La4TiCAs4 in P-6m2 was studied in PBEsol (remark: doubtful), where its density of states within about 0.2 eV of the Fermi energy equals 0.334 states/eV per atom.